First-principles data

Al$_{4}$NiRh$_{3}$ (P4/mmm); PBEsol; lowest optical phonon at the zone centre (negative if imaginary) 98.11 cm⁻¹; resistivity from phonons at 300 K (in the basal plane) 8.626 μΩ cm; resistivity from phonons at 300 K (along c) 11.93 μΩ cm; electron-phonon coupling constant λ 0.277; electrons' mean free path at 300 K 25.77 nm
In$_{4}$NAs$_{3}$ (P3m1), under 4.5 GPa; PBEsol; density of states within about 0.2 eV of the Fermi level 0.100 states/eV per atom
Al$_{2}$GaN$_{3}$ (Imm2), (001) biaxial strain, ε = +2%; PBEsol; lowest optical phonon at the zone centre (negative if imaginary) 218.5 cm⁻¹; mean lattice thermal conductivity at 300 K 93.37 W/(m K); mean lattice thermal conductivity at 300 K with a single isotope of each element 97.33 W/(m K)
AlB$_{2}$P$_{3}$ (P3m1), under uniaxial strain of +1.5% in the [0001] direction; r2SCAN; energy relative to the unstrained cell 3.088 meV/atom; uniaxial stress, positive in tension 4.667 GPa
SrClBr (P4/nmm); BLYP; volume 33.9 Å³ per atom
Sc$_{2}$SiAl (Pmma); r2SCAN; formation energy -0.52 eV per atom
In$_{3}$Ta$_{5}$ (Cmmm); HSE06; density of states within about 0.2 eV of the Fermi level 0.422 states/eV per atom
FeAs$_{2}$O (Pmc2$_{1}$), under uniaxial strain of -3.6% in the [100] direction; SOGGA; largest spin moment on one atom 3.064 μB
Pd$_{2}$Au (Fm$\bar{3}$m); LDA; density of states within about 0.4 eV of the Fermi level 1.801 states/eV per atom
Ir2Cu2Pd (R-3m); r2SCAN; lowest optical phonon at the zone centre (negative if imaginary) 56.22 cm⁻¹
Cs$_{2}$HOCl (P2$_{1}$/m); r²SCAN+D3(BJ)-ATM; lowest optical phonon at the zone centre (negative if imaginary) 28.77 cm⁻¹; mean electronic relative permittivity 2.509; long-wavelength refractive index (mean over directions) 1.584
ZrCaTeO$_{6}$ (P312); optPBE-vdW (remark: without LO-TO splitting); highest zone-center phonon frequency 635 cm⁻¹
Ni$_{2}$SrAs$_{2}$ (I4/mmm), (100) biaxial strain, ε = +1.5%; r2SCAN; density of states within about 0.2 eV of the Fermi level 0.623 states/eV per atom; energy relative to the unstrained cell 3.440 meV/atom; mean in-plane stress, positive in tension 2.004 GPa
AlCu$_{2}$Ir (P2/m); HSEsol; computed band gap 0.00 eV
Sn4SSe7 (P3m1); optB88-vdW; mean electron effective mass 0.33 electron masses
fct iron platinum; vdW-DF-cx (remark: without LO-TO splitting); highest zone-center phonon frequency 257 cm⁻¹
Ca2IrRhN2 (Pmmm); PBEsol; formation energy -0.67 eV per atom
LiNiBa$_{2}$ (R3m); PBEsol; bulk modulus 13 GPa
Rb2LiZrOF5 (I4mm); SevenNet-l3i5 (machine-learned potential); bulk modulus 36 GPa
Sn$_{2}$Ni$_{3}$Cu$_{3}$ (Fmmm), (100) biaxial strain, ε = -1.5%; optB88-vdW; density of states within about 0.2 eV of the Fermi level 0.530 states/eV per atom
Pb$_{3}$GeSSe$_{3}$ (Cm); HSE06; computed smallest direct gap 0.994 eV
CoAgP (F$\bar{4}$3m); PBEsol; volume 14.2 Å³ per atom
graphite (carbon) (P6$_{3}$/mmc), under uniaxial strain of +2% in the [1$\bar{1}$00] direction; vdW-DF3-opt1; lowest optical phonon at the zone centre (negative if imaginary) 47.57 cm⁻¹
Mg2PtPd (Cmmm); PBEsol; bulk modulus 122 GPa
Mg$_{5}$SSe$_{4}$ (I4/mmm), (001) biaxial strain, ε = +0.75%; PBEsol; energy relative to the unstrained cell 0.951 meV/atom; mean in-plane stress, positive in tension 1.054 GPa
Y2Cu2In (Immm), on the lattice of Y2Ir2In; r2SCAN; mean distance to the nearest neighbour 2.729 Å; mean distance from the Cu site to its 10 nearest neighbours 2.961 Å
CaCo3ZnAl (P2/m); PET-OMat-S (machine-learned potential); volume 15.3 Å³ per atom
Cd$_{2}$Mg$_{2}$STe$_{3}$ (Cm), (001)-plane biaxial strain: -3.6%, cell clamped out of plane; PBEsol (remark: without LO-TO splitting); highest zone-center phonon frequency 351 cm⁻¹
Pt$_{3}$STe$_{3}$Se$_{2}$ (R3); HSE06+D3(BJ); formation energy -0.48 eV per atom
Hf$_{6}$CNO (P312), under uniaxial strain of -4.5% in the [1$\bar{1}$00] direction; r2SCAN; mean transverse strain 1.276 %
LaIrAl (P-62m); PBEsol (remark: without LO-TO splitting); highest zone-center phonon frequency 320 cm⁻¹
Sn$_{2}$Ir$_{3}$Ti$_{3}$Li$_{3}$Si (Imm2); RPA@r²SCAN; energy of mixing from LiTiIrSn and LiTiIrSi in the F-43m structure 6.166 meV/atom